Simulation summary

HSE06 on r²SCAN geometries run on a-InGaZnO4, Ga atom (bonded to 4 O; 2.88 Å from the defect) at interstitial H (charge -1; as a hydroxyl; nearest metals Ga at 2.4 Å, Ga at 2.5 Å, Ga at 2.7 Å, In at 2.8 Å and Ga at 2.9 Å) (remark: such values missed their lab check; a learned potential made the glass; it may ionize in a larger cell; metals trap two of the electrons, and in HSE06 such forms are almost never as stable as charge +1; the sign means little, as η is near 1) finished: ⁷¹Ga QCC (C_Q) = 19.0 MHz